Pca2₁ Hf₀.₅Zr₀.₅O₂ with Y on 12.5% and Ta on 12.5% of the cation sites, 0 GPa, Hf₁₂Zr₁₂Y₄Ta₄O₆₄ quasirandom supercell, single configuration by r²SCAN+rVV10 => volume per cation 33.82 Å³, average polar distortion amplitude per anion, measured from the fluorite positions 0.284 Å
wurtzite AlN with In on 8.33% of the cation sites, (0001) film at -2% biaxial strain, one quasi-random Al44In4N48 cell, uniform polarization reversal through the layered hexagonal structure by r²SCAN+rVV10 => V‡ per cation site 19.10 Å³, lattice parameter ratio c/a of the transition-state structure 1.516, calculated energy band gap (at the transition state) 3.64 eV
tetragonal (P42/nmc) ZrO2 with Ca on 3.12% of the cation sites and compensating vacancies on 1.56% of the O sites, clamped to the polar phase's (111) plane at -2% biaxial strain, in its own lowest orientation, one quasi-random Zr31CaO63 cell by r²SCAN+rVV10 => volume per cation 33.43 Å³, half the trace of the in-plane stress tensor (tensile positive) -2.6 GPa
rock salt Al0.83Sc0.17N with Y on 12.5% of the cation sites, stress-free, one quasi-random Al34Sc8Y6N48 cell by r²SCAN+rVV10 => volume per cation 19.46 Å³
Hf₀.₅Zr₀.₅O₂ in the antipolar Pbca structure with a cation-site Si doping level of 9.38%, 0 GPa, Zr₁₅Hf₁₄Si₃O₆₄ quasirandom supercell, single configuration by r²SCAN+rVV10 => volume per cation 32.78 Å³
wurtzite Al0.75Sc0.25N with B on 8.33% of the cation sites, (0001) film at -1% biaxial strain, one quasi-random Al32Sc12B4N48 cell, uniform polarization reversal through the layered hexagonal structure by r²SCAN+rVV10 => V‡ per cation site 20.07 Å³, lattice parameter ratio c/a of the transition-state structure 1.450, calculated energy band gap (at the transition state) 2.18 eV
Al₀.₆₇Sc₀.₃₃N, layered hexagonal, buckling suppressed by constraint, Y dopant on 8.33% of cation sites, on a wurtzite-phase (0001) template at +2% epitaxial strain, single quasirandom Al₂₈Sc₁₆Y₄N₄₈ supercell by r²SCAN+rVV10 => volume per cation 22.34 Å³, axial ratio c/a 1.321, half the trace of the in-plane stress tensor (tensile positive) -11.6 GPa
GaN in the NaCl (B1) structure containing 4.17% lithium and 8.33% zirconium on the metal sites, 0 GPa, Ga₄₂Zr₄Li₂N₄₈ quasirandom supercell, single configuration by r²SCAN+rVV10 => volume per cation 19.31 Å³
Ca-Hf co-doped wurtzite Al₀.₇₅Sc₀.₂₅N with 2.08% Ca and 2.08% Hf on the cation sites, stress-free, single Al₃₄Sc₁₂HfCaN₄₈ special quasirandom structure, collective polarization reversal through the hexagonal-BN-like intermediate by r²SCAN+rVV10 => V‡ per cation site 21.81 Å³, lattice parameter ratio c/a of the transition-state structure 1.288, calculated energy band gap (at the transition state) 2.32 eV
HfO₂ with the tetragonal P42/nmc structure, ε_xx = ε_yy = 0% referred to the polar phase's (101) plane, this phase's own lowest-energy orientation by r²SCAN+rVV10 => volume per cation 32.88 Å³, half the trace of the in-plane stress tensor (tensile positive) -1.1 GPa
B-doped wurtzite Al₀.₆₇Sc₀.₃₃N with B on 8.33% of cation sites, 0 GPa, Al₂₈Sc₁₆B₄N₄₈ quasirandom supercell, single configuration by r²SCAN+rVV10 => volume per cation 22.43 Å³, axial ratio c/a 1.516, internal parameter u averaged over the cell 0.4027
wurtzite Al₀.₆₇Sc₀.₃₃N:Ti with 18.8% cation-site substitution and 6.25% of cation sites vacant for charge compensation, 0 GPa, Al₂₀Sc₁₆Ti₉N₄₈ quasirandom supercell, single configuration by r²SCAN+rVV10 => volume per cation 22.75 Å³, axial ratio c/a 1.301, internal parameter u averaged over the cell 0.4657
polar orthorhombic (Pca21) ZrO2 with Lu on 6.25% of the cation sites and compensating vacancies on 1.56% of the O sites, (111) film at +2% biaxial strain, one quasi-random Zr30Lu2O63 cell by r²SCAN+rVV10 => volume per cation 34.87 Å³, average polar distortion amplitude per anion, measured from the fluorite positions 0.241 Å, half the trace of the in-plane stress tensor (tensile positive) 5.9 GPa
AlN in the NaCl (B1) structure containing 25% zinc and 8.33% tungsten on the metal sites, 0 GPa, Al₃₂Zn₁₂W₄N₄₈ quasirandom supercell, single configuration by r²SCAN+rVV10 => volume per cation 17.83 Å³
calcium-doped HfO₂, monoclinic P21/c polymorph, 3.12% cation-site substitution, 1.56% of O sites vacant as compensation, epitaxially strained to the (111) plane of the polar phase at +2% biaxial strain, in its own lowest-energy orientation, single Hf₃₁CaO₆₃ SQS by r²SCAN+rVV10 => volume per cation 33.33 Å³, half the trace of the in-plane stress tensor (tensile positive) -2.4 GPa
B-doped wurtzite Al₀.₆₇Sc₀.₃₃N with B on 2.08% of cation sites, stress-free, single Al₃₁Sc₁₆BN₄₈ special quasirandom structure, collective polarization reversal through the hexagonal-BN-like intermediate by r²SCAN+rVV10 => V‡ per cation site 21.85 Å³, lattice parameter ratio c/a of the transition-state structure 1.299, calculated energy band gap (at the transition state) 1.95 eV
Hf₀.₅Zr₀.₅O₂:(Al,F) in the polar Pca2₁ phase, 3.12% cation-site Al and 1.56% anion-site F, stress-free, single Zr₁₆Hf₁₅AlO₆₃F special quasirandom structure, collective polarization reversal through the nonpolar tetragonal intermediate by r²SCAN+rVV10 => V‡ per cation site 33.55 Å³, calculated energy band gap (at the transition state) 4.74 eV
orthorhombic Pca2_1 Hf₀.₅Zr₀.₅O₂ with Y and Sc on 3.12% and 3.12% of the cation sites and compensating V_O on 1.56% of the O sites, 0 GPa, Hf₁₅Zr₁₅YScO₆₃ quasirandom supercell, single configuration by r²SCAN+rVV10 => volume per cation 33.71 Å³, average polar distortion amplitude per anion, measured from the fluorite positions 0.272 Å
ZrO₂:(Gd,F) in the polar Pca2₁ phase, 3.12% cation-site Gd and 1.56% anion-site F, stress-free, one SQS (Zr₃₁GdO₆₃F), homogeneous switching, polar layers become spacers and spacers become polar by r²SCAN+rVV10 (remark: 4f levels left out) => V‡ per cation site 34.27 Å³, calculated energy band gap (at the transition state) 4.65 eV
In-doped wurtzite GaN with In on 8.33% of cation sites, stress-free, single Ga₄₄In₄N₄₈ special quasirandom structure, collective polarization reversal through the hexagonal-BN-like intermediate by r²SCAN+rVV10 => V‡ per cation site 22.83 Å³, lattice parameter ratio c/a of the transition-state structure 1.422, calculated energy band gap (at the transition state) 1.69 eV
wurtzite GaN with B on 6.25% of the cation sites, stress-free, one quasi-random Ga45B3N48 cell by r²SCAN+rVV10 => volume per cation 21.80 Å³, axial ratio c/a 1.630, internal parameter u averaged over the cell 0.3766
orthorhombic Pca2_1 Hf₀.₅Zr₀.₅O₂ with La and Sc on 6.25% and 6.25% of the cation sites and compensating V_O on 3.12% of the O sites, zero external stress, single Hf₁₄Zr₁₄La₂Sc₂O₆₂ SQS cell, lowest-lying free (unconstrained) switching path found, 32-f.u. cell by r²SCAN+rVV10 (remark: the polar phase is strongly distorted) => V‡ per cation site 34.37 Å³, calculated energy band gap (at the transition state) 3.67 eV
polar orthorhombic (Pca21) HfO2 with Si on 6.25% of the cation sites and uncompensated vacancies on 1.56% of the O sites, stress-free, one quasi-random Hf30Si2O63 cell by r²SCAN+rVV10 => volume per cation 32.71 Å³, average polar distortion amplitude per anion, measured from the fluorite positions 0.241 Å
magnesium-doped Hf₀.₅Zr₀.₅O₂, monoclinic P21/c polymorph, 6.25% cation-site substitution, 3.12% of O sites vacant as compensation, epitaxially strained to the (001) plane of the polar phase at +2% biaxial strain, in its own lowest-energy orientation, single Hf₁₅Zr₁₅Mg₂O₆₂ SQS by r²SCAN+rVV10 => volume per cation 34.63 Å³, half the trace of the in-plane stress tensor (tensile positive) 0.6 GPa